Calculated properties

When crystalline AlSb (F-43m) containing 6.25 Se_Sb impurities per hundred Sb sites (1.1×10²¹ cm⁻³) (non-SOC calculation, ordered array of charge-neutral dopants, undoped r2SCAN+rVV10 cell parameters) is calculated with LAK on r2SCAN geometries (remark: not checked against measurements), the L-valley energy relative to the conduction band minimum in the undoped host is 0.216 eV, the L-valley energy relative to the conduction band edge (doped minus undoped) is -0.033 eV and the Γ-valley offset from the conduction band edge in the undoped material is 0.706 eV.
We ran DFT-r2SCAN on C on Si's site next to interstitial H in zinc-blende SiGe in F-43m (an ordered alloy, charge 0, C3v symmetry, local vibrational mode: the highest of 4, mainly a stretch of C-H) and found that its single-mode anharmonic fundamental ν01 is 2418 cm⁻¹, its anharmonic first-overtone frequency is 4455 cm⁻¹, its anharmonic fundamental frequency with H replaced by D is 1840 cm⁻¹, its anharmonicity-corrected H/D isotopic wavenumber ratio is 1.315 and its relative anharmonic shift from the harmonic wavenumber is -10.9 %.
We ran DFT-PBEsol on vacancy-compensated Sr-doped Pca2₁ Hf0.5Zr0.5O2, Sr on 3.12% of cation sites and vacancies on 1.56% of O sites (Zr16Hf15SrO63 SQS (one configuration), (001) film strained biaxially by +1%, collective polarization reversal, anions crossing the cation planes, Pbcm-mediated) (remark: not checked against measurements) and found that its ΔEsw (switching barrier) is 151.3 meV per formula unit, its reaction energy of polarization switching, E_final − E_initial, without dopant rearrangement is 0.6 meV per formula unit and its half the switched polarization along c is 66.1 μC/cm².
When gaseous Mn(iPr-amd)2 (name: bis(N,N'-diisopropylacetamidinato)manganese) is calculated with r2SCAN-D4//ωB97X-D3(BJ) (remark: not checked against measurements; the ion is at best metastable), the EA_ad is -0.47 eV and the anion VDE is 0.73 eV.
We ran DD-PBE0 on HSE06 geometries on a F–Mn defect pair (F_N–Mn_Ga) in hexagonal gallium mononitride (charge -1, spin 5/2, about C1 symmetry, nucleus: Ga with 4 N at 1.91 to 1.97 Å, 3.15 Å from the atom with the most spin) (remark: the isotropic part lacks core polarization) and found that its gallium-69 contact hyperfine constant is 9.35 MHz and its axial hyperfine coupling constant b of ⁶⁹Ga (with A∥ = a + 2b) is 0.64 MHz.
We ran PW6B95-D3(BJ)//ωB97X-D3(BJ) on the reactant-side complex in the gas-phase protolytic ligand exchange HfF4 + HN(CH3)2 → Hf(N(CH3)2)F3 + HF (multiplicity: singlet) (remark: not checked against measurements) and found that its ΔH(298 K) relative to separated reactants is -112.6 kJ/mol.
We ran rev-vdW-DF2 on an ordered monolayer of the phosphonic acid C11H26NO3P (R-PO(OH)2 → RPO3H* + H*, R = 11-aminoundecyl, H* on a surface anion) on bare monoclinic WO3(001) substrate (packing density 1.84 molecules/nm², 1 per supercell) (remark: protons moved, so the layer isn't quite the equation's product) and found that its number of gauche dihedrals in the tail chains is 0 per cell, its mean count of surface attachment bonds is 1 per molecule and its bond length between the molecule's anchoring O atom and the substrate W is 2.13 Å.
We ran RPBE on r2SCAN geometries on the recoil ejection of HfS4 from the surface of rearranged form of bare monoclinic HfO2(001), then modified (O replaced by S: 8.5 per nm²) (kick along the outward normal to the group HfS4 as a whole with ligands that it shared with its neighbours, which has 2 Hf-O and 7 S-Hf bonds to the surface and whose Hf lies 1.38 Å below the highest atom, 1.06 nm² cell at 0 K) (remark: not checked against measurements) and found that its ΔE for removal of neutral HfS4 to infinity (all atoms frozen) is 17.06 eV.
We ran r2SCAN on HSE06 geometries on an Ag-on-In substitution in cubic indium sesquioxide (charge -1, spin 1/2, on the In site with 6 O at a mean 2.19 Å, about C2 symmetry, nucleus: In with 6 O at 2.09 to 2.22 Å, 3.43 Å from the atom with the most spin, mean of 2 alike) (remark: the isotropic part lacks core polarization) and found that its ¹¹⁵In isotropic hyperfine constant is -20.8 MHz and its b(¹¹⁵In) (A∥ = a + 2b) is 0.40 MHz.
We ran r2SCAN+rVV10 on a free-standing rock-salt (Fm-3m) MgO(100) slab with 7 cation layers (3×3 cell, bare, 1 Be_Mg per 79 Å² cell, dopants in the outermost cation layer) (remark: not checked against measurements) and found that its solution energy (taking up wurtzite BeO and giving off rock-salt MgO) is 1.532 eV per Be and its doping-induced shift of the dopant-side vacuum level relative to the far-side vacuum level is 0.27 eV.
When the reaction Ni(dmap)2* → Ni(dmap)* + dmap* on Al/Ni-terminated NiAl(110) precovered with 4.9 C2H5 per nm² (1.64 nm² cell, dmap: 1-dimethylamino-2-propoxide) is calculated with rev-vdW-DF2 (remark: this method missed its lab check on clean surfaces' barriers; the layer rearranges into a higher form than its reference, and a lower one may exist; the clean surface was searched harder than the layer; the saddle is mainly another motion than the bond's breaking; it binds differently on the clean surface; DFT didn't follow the whole path; the clean surface's value is doubtful), the ΔETS relative to the clean surface (gas-phase reference for both) is 1.58 eV.
We ran DFT-r2SCAN on an In atom (bonded to 4 O; to 6 O without the defect; 2.21 Å from the defect) at an O vacancy (charge 0; the missing O was bonded to 2 In, 1 Ga and 1 Zn; nearest metals Ga at 1.4 Å, In at 2.0 Å, In at 2.2 Å, Zn at 2.6 Å and Ga at 3.2 Å) in amorphous indium gallium zinc oxide with an atomic ratio of In:Ga:Zn = 3:1:1 (remark: such values missed their lab check, which had only other elements; a learned potential made the glass; it may ionize in a larger cell; the sign means little, as η is near 1) and found that its ¹¹⁵In quadrupole coupling C_Q (eQV_zz/h) is 277 MHz and its EFG asymmetry parameter η is 0.94.
We ran DFT-r2SCAN on a Ga atom (bonded to 4 O; to 5 O without the defect; 2.77 Å from the defect) at an O vacancy with one H 4.1 Å away (charge -1; as H on metal; the missing O was bonded to 2 Ga and 1 Zn; the metals nearest to the vacant site are Zn at 1.3 Å, Ga at 1.4 Å, Ga at 2.5 Å, Ga at 3.3 Å and Ga at 3.7 Å) in amorphous Ga-Zn oxide (Ga:Zn = 2:1) (remark: not checked against measurements; a learned potential made the glass; metals trap two of the electrons; includes a lasting rearrangement of the glass; without the cell's charged background, about 0.2 eV higher per unit of positive charge; with the core hole its sign may differ) and found that its Ga 1s binding energy shift without final-state effects, relative to the Ga average in the defect-free film is -0.10 eV and its Ga 1s BE shift (initial state only, same atom, defective minus pristine) is 0.00 eV.
When the band of the antisymmetric C-H stretch of CH3 bonded to Ge (2 modes per cell) at the reacting site before the step CH3* + H* → CH4(g) (at two bonded surface atoms (Ge-CH3 and Ge-H)) on Si(110) surface with all other sites capped by H (A_cell = 1.3 nm²) is calculated with r2SCAN+rVV10, the mean harmonic wavenumber weighted by IR intensity is 3135 cm⁻¹, the anharmonic wavenumber estimated from a Morse potential is 3007 cm⁻¹ and the harmonic frequency with H replaced by D is 2322 cm⁻¹.
When a short-circuited Pd(001)/PbZr0.5Ti0.5O3(001)/Pd(001) capacitor with a tetragonal P4mm film (16 cation planes thick, ending in (Zr,Ti)O2 below and PbO above, ordered alloy, fcc Pd strained to fit the film, single domain, at the bottom electrode) is calculated with TASK on r2SCAN+rVV10 geometries (remark: the same calculation in r2SCAN+rVV10 missed its lab check; sensitive to the k-mesh; sensitive to spin; an interface reacted; includes any change in the interface's bonding), the Φn(P away from electrode) − Φn(P toward electrode) is 1.47 eV.
When an ordered monolayer of the thiol C8H18S (R-SH → RS* + ½ H2, R = octyl) on bare CoSi2(111), ending in a Si-Co-Si trilayer (packing density 3.28 molecules/nm², 2 per supercell) is calculated with optB88-vdW on rev-vdW-DF2 geometries (remark: not checked against measurements), the average reaction energy per adsorbate (uncoated surface and gas as reference, negative = favourable) is -2.19 eV.
When an Al atom (in CH2Al; bonded to C, and to 3 O of the surface) of the adsorbed product of the step O-AlMe2* → O-Al(CH2)* + CH4 (earlier: AlMe3 monomer binds at O-H and loses Me as CH4) on hydroxylated α-Al2O3(0001), with 15.3 bridging OH per nm² (coverage 0.73 per nm²) is calculated with HSE06 ΔSCF on r2SCAN+rVV10 geometries (remark: not checked against measurements; the product may have lower forms), the core-level shift (CLS) of Al 2p3/2 relative to aluminum coordinated to 3 C in the free AlMe3 molecule is -2.70 eV.
When bond scission in Si3H8* giving SiH3SiHSiH3* + H* on Si-terminated tetragonal WSi2(112) after adsorption of an additional 9.6 Si atoms nm⁻² (lateral cell area: 1.24 nm²) is calculated with harmonic transition-state theory on RPBE//rev-vdW-DF2 (remark: the surface itself rearranges), the log10 of the reverse reaction rate per site in s⁻¹ at unit coverages and 300 °C is -1.6.
We ran DFT-r2SCAN on a B-on-Be substitution in wurtzite beryllium monoxide (spin-polarized, total moment 0 μB at charge state -1 and 1 μB at charge state -2) (remark: it has rearranged away from the named sites; one charge is never the lowest (negative U); from an extrapolated curve; such barriers missed their lab check, and real ones can be far lower) and found that its Marcus activation energy for electron capture by the defect in charge state -1 is 0.51 eV and its Eb (Marcus), hole capture, q = -2 is 1.80 eV.
When the reaction MoCp2Cl2* → MoCp2Cl* + Cl* on Mo(110) precovered with 1.7 (Cp) per nm² (lateral cell area: 1.75 nm²) is calculated with harmonic transition-state theory on RPBE//rev-vdW-DF2 (remark: the path may rise further; any barrier to entering the layer is left out; only an estimate, as no saddle converged; may be too fast, as any rise to the separated fragments isn't counted; further bonds break past the saddle), the log10 of the reactive sticking coefficient at 300 °C, neglecting site blocking by the layer is -7.6.
We ran transition-state theory on rev-vdW-DF2//r2SCAN+rVV10 on the reaction O-AlCl2* + H2O2 → O-AlCl(OOH)* + HCl (co-reactant's ligand exchange; following O-H* + AlCl3 → O-AlCl2* + HCl; the grafted Al is bonded to one O and one OH of the surface) on (101) face of α-cristobalite (SiO2) bearing 4.9 single silanols (≡Si–OH) per square nanometre (lateral cell size 1.63 nm²) (remark: r2SCAN+rVV10 missed its lab check on barriers; a higher saddle may lie on the way) and found that its lg(k/s⁻¹) for passage over the barrier from the adsorbed state at 400 °C is 3.8.
When the cleavage of the Cd–S bond by HF in water for the Cd(OH)(H2O)2-SH cluster model of CdS (3 additional explicit waters, etchant concentration 1 mol/L, direct mechanism with no adduct formation, alternative to the lowest-energy path located) is calculated with r2SCAN-D4/SMD//B3LYP-D4 (remark: this method missed its lab check; the metal has fewer neighbors than in many solids, so may react far more easily than its film; the metal may hold too few waters; ωB97M-V's barriers on metals are below measured ones), the effective activation Gibbs energy at 25 °C (maximum rise above the lowest preceding minimum, reactants included) is 65.1 kJ/mol.
When gaseous ZnH(OiPr) (name: hydrido(isopropoxo)zinc) is calculated with G0W0@ωB97X-D3(BJ)//ωB97X-D3(BJ) (remark: not checked against measurements), the IE of occupied level 14, numbered from the top with degenerate levels merged is 24.3 eV and the IE of occupied level 15, numbered from the top with degenerate levels merged is 29.7 eV.
We ran r2SCAN+rVV10 on r2SCAN geometries on amorphous Si3N4 with one added Au atom (charge state 0, averaged over the lowest-energy site in each cell) (remark: not checked against measurements; a learned potential made the glass; the guest binds to a flaw of the glass in some cells) and found that its dissolution energy relative to bulk Au is 2.23 eV and its solution energy relative to a free Au atom is -1.59 eV.
We ran HSE06 + one-dimensional multiphonon theory on a Hg-on-Ti substitution in tetragonal strontium titanium oxide in I4/mcm, No. 140 (total spin moment of 0 μB in the 0 charge state and 1 μB in the -1 charge state, with a metastable structure in the 0 charge state) (remark: one charge is never the lowest (negative U); depends on the cell's size; may include a distortion of the host itself; other routes probably dominate; such values missed their lab check badly, and real capture can be far faster) and found that its direct multiphonon hole capture cross-section at room temperature, charge state -1 is 6.9e-15 cm², its direct multiphonon hole capture cross-section at 150 K, charge state -1 is 1.2e-14 cm², its direct multiphonon hole capture cross-section at 450 K, charge state -1 is 4.8e-15 cm², its nonradiative hole capture coefficient at room temperature, direct multiphonon emission, for a centre initially in charge state -1 is 4.5e-08 cm³/s and its thermal activation energy of σp near 300 K, hole capture by the defect in charge state -1 is -0.02 eV.
We ran transition-state theory on rev-vdW-DF2//r2SCAN+rVV10 on the etch step PF3(g) → F (on 1 Ge) + PF2 (on 1 Ge) (PF3 breaking its P-F bond) on bare Ge(111), with adatoms and rest atoms (2×2) (1.66 nm² slab model) (remark: not checked against measurements; a lower path may exist) and found that its log10 of the rate of passage through the TS in s⁻¹ per free site from the gas-phase reactant at 1 Torr and 25 °C is -12.5, its log10 of the rate of passage through the TS in s⁻¹ per free site from the gas-phase reactant at 1 Torr and 250 °C is -6.7, its log10 of the rate of passage through the TS in s⁻¹ per free site from the gas-phase reactant at 1 Torr and 600 °C is -3.4, its log10 of the rate constant in s⁻¹ for passage from the adsorbed state through the TS at 25 °C is -6.3, its log10 of the rate constant in s⁻¹ for passage from the adsorbed state through the TS at 250 °C is 1.2 and its log10 of the rate constant in s⁻¹ for passage from the adsorbed state through the TS at 600 °C is 5.2.
We ran rev-vdW-DF2 on Ir(C2H4)2(acac) adsorbed on Ir(111) precovered with 5.6 NH per nm² (1.61 nm² cell, acac: acetylacetonate) (remark: the layer has a lower arrangement that the search missed; the search may have missed a lower arrangement of the layer) and found that its longest C-O bond length in the adsorbate is 1.44 Å.
We ran LAK on r2SCAN geometries on an O atom (bonded to 4 In; 3.91 Å from the defect) at an O vacancy (charge +2; the missing O was bonded to 3 In; nearest metals In at 2.3 Å, In at 2.3 Å, In at 2.4 Å, Zn at 3.1 Å and In at 3.6 Å) in amorphous InZnO_x (In/Zn = 2/1) (remark: such values missed their lab check; a learned potential made the glass) and found that its ¹⁷O quadrupole coupling C_Q (eQV_zz/h) is -2.06 MHz.
We ran DFT-r2SCAN on MgZnO2 (Pmc21) with Ge on 12.5% of the Mg sites (2.6×10²¹ cm⁻³) (ordered alloy, periodic array of neutral dopants, at the undoped r2SCAN lattice, no spin-orbit coupling) (remark: not checked against measurements; the host is distorted throughout the cell; the valence band edge is ill-defined) and found that its calculated mean energy of the second-lowest impurity band in the gap above the valence band edge is 1.33 eV, its calculated E_min − E_VBM of the second-lowest impurity band in the gap is 0.94 eV, its calculated upper band edge of the 2nd-lowest gap impurity band above the VB edge is 1.46 eV, its electron occupancy of the next-to-lowest impurity band in the gap is 100 %, its share on Ge of the second-lowest impurity band in the gap is 30 % and its fraction on the neighbours of Ge of the second-lowest impurity band in the gap is 53 %.
When a Ga–Ga defect pair (Ga_Hf–Ga_Hf) in ordered Hf0.5Zr0.5O2 in Pc, No. 7 (polar orthorhombic phase, Hf and Zr in alternate (001) planes, charge -1, spin 1/2, about C1 symmetry, nucleus: Zr with 7 O at 2.03 to 2.29 Å, 2.19 Å from the atom with the most spin) is calculated with PBEsol on HSE06 geometries (remark: this charge is never the stable one; the isotropic part lacks core polarization), the axial hyperfine parameter b of ⁹¹Zr (defined by A∥ = a + 2b) is -0.53 MHz.
We ran DFT-HSE06 on a Ta-on-Si substitution in zircon (ZrSiO4) (remark: spin-orbit coupling matters here, and is left out; less sure for a partly filled d or f shell; the carriers may be the host's own; a charge may not be stable; the host's gap may be too narrow; this method missed its lab check) and found that its charge-state transition level (2-/0) referenced to the VBM is 5.97 eV, its charge-state transition level (2-/0) under the CBM is 0.49 eV, its charge-state transition level (3-/2-) referenced to the VBM is 6.07 eV and its charge-state transition level (3-/2-) under the CBM is 0.39 eV.
When the reaction Al(Me-amd)Cl* → AlCl* + Me-amd* on Al-terminated Ni2Al3(10-11) (Me-amd: N,N'-dimethylacetamidinate) is calculated with optB88-vdW//rev-vdW-DF2 (remark: this method puts whole depositions too far uphill), the energy change of the surface reaction, each species adsorbed on its own is 0.15 eV.